Computed values

Crystal, System, Method, Remark, Result
pair of neutral Y and Zr atoms in vacuum, "lowest electronic state found, relative to the separate atoms", scalar-relativistic MP2, "not checked against measurements; far from CCSD(T), as second order isn't enough", interaction energy at a separation of 1.6 Å 13.07 eV
pair of neutral Se and Ba atoms in vacuum, "lowest electronic state found, relative to the separate atoms", scalar-relativistic PBE0, not checked against measurements, interaction energy at a separation of 1.3 Å 73.48 eV; interaction energy at a separation of 1.4 Å 50.03 eV; interaction energy at a separation of 1.5 Å 33.61 eV; interaction energy at a separation of 1.6 Å 22.16 eV; interaction energy at a separation of 1.8 Å 8.457 eV; interaction energy at a separation of 2 Å 1.395 eV
pair of neutral Mn and Hf atoms in vacuum, "lowest electronic state found, relative to the separate atoms", scalar-relativistic CCSD(T), not checked against measurements, interaction energy at a separation of 0.35 Å 6590.4 eV; interaction energy at a separation of 0.4 Å 4461.1 eV; interaction energy at a separation of 0.8 Å 362.0 eV; interaction energy at a separation of 0.9 Å 205.5 eV
pair of neutral Sb and I atoms in vacuum, "lowest electronic state found, relative to the separate atoms", scalar-relativistic PBE0, not checked against measurements, interaction energy at a separation of 1.4 Å 63.57 eV; interaction energy at a separation of 1.5 Å 43.51 eV; interaction energy at a separation of 1.6 Å 29.44 eV; interaction energy at a separation of 1.8 Å 12.39 eV; interaction energy at a separation of 2 Å 3.915 eV; interaction energy at a separation of 2.2 Å -0.108 eV
an isolated pair of neutral Ge and Hf atoms, "lowest electronic state found, relative to the separate atoms", scalar-relativistic MP2, "not checked against measurements; lacks spin-orbit coupling, which matters here; less sure, as one determinant describes the pair poorly", interaction energy at a separation of 1.6 Å 10.26 eV; interaction energy at a separation of 2 Å -0.848 eV
pair of neutral Ne and Se atoms in vacuum, "lowest electronic state found, relative to the separate atoms", scalar-relativistic PBE0, not checked against measurements, interaction energy at a separation of 1 Å 51.69 eV; interaction energy at a separation of 1.1 Å 32.03 eV; interaction energy at a separation of 1.2 Å 20.34 eV; interaction energy at a separation of 1.3 Å 13.25 eV; interaction energy at a separation of 1.4 Å 8.876 eV; interaction energy at a separation of 1.5 Å 6.135 eV
pair of neutral Pd and Hf atoms in vacuum, "lowest electronic state found, relative to the separate atoms", scalar-relativistic MP2, "not checked against measurements; lacks spin-orbit coupling, which matters here; far from CCSD(T), as second order isn't enough", interaction energy at a separation of 1.5 Å 15.46 eV; interaction energy at a separation of 1.6 Å 7.426 eV; interaction energy at a separation of 1.8 Å -0.607 eV
pair of neutral He and Ru atoms in vacuum, "lowest electronic state found, relative to the separate atoms", scalar-relativistic r2SCAN, not checked against measurements, interaction energy at a separation of 0.07 Å 10363.5 eV; interaction energy at a separation of 0.1 Å 6035.4 eV; interaction energy at a separation of 0.125 Å 4168.4 eV; interaction energy at a separation of 0.15 Å 3019.1 eV; interaction energy at a separation of 0.2 Å 1766.6 eV; interaction energy at a separation of 0.25 Å 1148.2 eV
pair of neutral C and Cu atoms in vacuum, "lowest electronic state found, relative to the separate atoms", scalar-relativistic MP2, not checked against measurements, interaction energy at a separation of 0.4 Å 705.5 eV; interaction energy at a separation of 0.45 Å 509.7 eV; interaction energy at a separation of 0.5 Å 364.0 eV; interaction energy at a separation of 0.6 Å 188.2 eV; interaction energy at a separation of 0.7 Å 102.3 eV; interaction energy at a separation of 0.8 Å 58.33 eV
pair of neutral V and Hg atoms in vacuum, "lowest electronic state found, relative to the separate atoms", scalar-relativistic r2SCAN, not checked against measurements, interaction energy at a separation of 0.3 Å 10236.8 eV; interaction energy at a separation of 0.35 Å 6834.9 eV; interaction energy at a separation of 0.4 Å 4668.1 eV; interaction energy at a separation of 0.45 Å 3286.9 eV; interaction energy at a separation of 0.5 Å 2383.5 eV; interaction energy at a separation of 0.6 Å 1321.6 eV
an isolated pair of neutral Mn and Os atoms, "lowest electronic state found, relative to the separate atoms", scalar-relativistic CCSD(T), "not checked against measurements; lacks spin-orbit coupling, which matters here", interaction energy at a separation of 1 Å 133.8 eV; interaction energy at a separation of 1.1 Å 79.02 eV; interaction energy at a separation of 1.2 Å 45.97 eV; interaction energy at a separation of 1.3 Å 26.23 eV; interaction energy at a separation of 1.4 Å 14.67 eV; interaction energy at a separation of 1.8 Å 1.166 eV
pair of neutral F and As atoms in vacuum, "lowest electronic state found, relative to the separate atoms", scalar-relativistic r2SCAN, not checked against measurements, interaction energy at a separation of 0.15 Å 9933.3 eV; interaction energy at a separation of 0.2 Å 5701.6 eV; interaction energy at a separation of 0.25 Å 3655.2 eV; interaction energy at a separation of 0.3 Å 2418.7 eV; interaction energy at a separation of 0.35 Å 1636.1 eV; interaction energy at a separation of 0.4 Å 1140.0 eV
pair of neutral Cu and Ga atoms in vacuum, "lowest electronic state found, relative to the separate atoms", scalar-relativistic Hartree-Fock, not checked against measurements, interaction energy at a separation of 2 Å 0.935 eV
pair of neutral K and Tc atoms in vacuum, "lowest electronic state found, relative to the separate atoms", scalar-relativistic PBE0, not checked against measurements, interaction energy at a separation of 0.25 Å 8681.2 eV; interaction energy at a separation of 0.3 Å 5756.5 eV; interaction energy at a separation of 0.35 Å 3981.9 eV; interaction energy at a separation of 0.4 Å 2757.6 eV; interaction energy at a separation of 0.45 Å 1975.4 eV; interaction energy at a separation of 0.5 Å 1457.1 eV
pair of neutral Ne and Mg atoms in vacuum, "lowest electronic state found, relative to the separate atoms", scalar-relativistic r2SCAN, not checked against measurements, interaction energy at a separation of 0.1 Å 9080.6 eV; interaction energy at a separation of 0.125 Å 6377.9 eV; interaction energy at a separation of 0.15 Å 4718.6 eV; interaction energy at a separation of 0.2 Å 2850.9 eV; interaction energy at a separation of 0.25 Å 1839.8 eV; interaction energy at a separation of 0.3 Å 1225.7 eV
pair of neutral N and W atoms in vacuum, "lowest electronic state found, relative to the separate atoms", scalar-relativistic r2SCAN, "not checked against measurements; lacks spin-orbit coupling, which matters here", interaction energy at a separation of 1.4 Å -3.019 eV; interaction energy at a separation of 1.5 Å -5.138 eV
pair of neutral K and Tl atoms in vacuum, "lowest electronic state found, relative to the separate atoms", scalar-relativistic LDA, not checked against measurements, interaction energy at a separation of 0.7 Å 712.0 eV; interaction energy at a separation of 0.8 Å 429.8 eV; interaction energy at a separation of 0.9 Å 269.8 eV
pair of neutral S and Br atoms in vacuum, "lowest electronic state found, relative to the separate atoms", scalar-relativistic Hartree-Fock, not checked against measurements, interaction energy at a separation of 0.2 Å 10472.2 eV; interaction energy at a separation of 0.25 Å 6445.3 eV; interaction energy at a separation of 0.3 Å 4182.2 eV; interaction energy at a separation of 0.35 Å 2859.9 eV; interaction energy at a separation of 0.4 Å 2051.0 eV; interaction energy at a separation of 0.45 Å 1521.8 eV
pair of neutral O and As atoms in vacuum, "lowest electronic state found, relative to the separate atoms", scalar-relativistic r2SCAN, not checked against measurements, interaction energy at a separation of 1 Å 33.24 eV; interaction energy at a separation of 1.1 Å 15.70 eV; interaction energy at a separation of 1.2 Å 5.526 eV; interaction energy at a separation of 1.3 Å -0.167 eV; interaction energy at a separation of 1.4 Å -3.158 eV
pair of neutral Ar and Te atoms in vacuum, "lowest electronic state found, relative to the separate atoms", scalar-relativistic ωB97M-V, not checked against measurements, interaction energy at a separation of 1.2 Å 80.73 eV; interaction energy at a separation of 1.3 Å 55.09 eV; interaction energy at a separation of 1.4 Å 37.33 eV; interaction energy at a separation of 1.5 Å 25.22 eV; interaction energy at a separation of 1.6 Å 17.04 eV; interaction energy at a separation of 1.8 Å 7.878 eV
pair of neutral C and Mn atoms in vacuum, "lowest electronic state found, relative to the separate atoms", scalar-relativistic CCSD(T), not checked against measurements, interaction energy at a separation of 0.8 Å 54.31 eV; interaction energy at a separation of 0.9 Å 29.15 eV; interaction energy at a separation of 1 Å 15.21 eV; interaction energy at a separation of 1.1 Å 7.230 eV; interaction energy at a separation of 1.2 Å 2.568 eV; interaction energy at a separation of 1.3 Å -0.114 eV
pair of neutral Ni and Te atoms in vacuum, "lowest electronic state found, relative to the separate atoms", scalar-relativistic Hartree-Fock, not checked against measurements, interaction energy at a separation of 0.7 Å 677.8 eV; interaction energy at a separation of 0.8 Å 418.3 eV; interaction energy at a separation of 0.9 Å 264.1 eV; interaction energy at a separation of 1 Å 164.0 eV; interaction energy at a separation of 1.1 Å 102.6 eV; interaction energy at a separation of 1.2 Å 66.17 eV
pair of neutral Sc and Ga atoms in vacuum, "lowest electronic state found, relative to the separate atoms", scalar-relativistic ωB97M-V, not checked against measurements, interaction energy at a separation of 0.2 Å 11859.7 eV; interaction energy at a separation of 0.25 Å 7215.8 eV; interaction energy at a separation of 0.3 Å 4661.4 eV; interaction energy at a separation of 0.35 Å 3183.6 eV; interaction energy at a separation of 0.4 Å 2276.3 eV; interaction energy at a separation of 0.45 Å 1645.0 eV
pair of neutral Ar and Xe atoms in vacuum, "lowest electronic state found, relative to the separate atoms", scalar-relativistic Hartree-Fock, the same calculation in r2SCAN missed its lab check on noble gases' repulsion below 80 eV, interaction energy at a separation of 2 Å 10.09 eV; interaction energy at a separation of 2.2 Å 5.781 eV; interaction energy at a separation of 2.4 Å 3.255 eV; interaction energy at a separation of 2.6 Å 1.806 eV; interaction energy at a separation of 2.8 Å 0.989 eV; interaction energy at a separation of 3 Å 0.536 eV